Calculated properties

Task: estimate the r2SCAN meta-GGA result for ordered In0.75Al0.25P (#160) (sheared by +0.75% between the [11-20] and [0001] axes).
Answer: lowest zone-center optical phonon frequency (negative if imaginary) 47.01 cm-1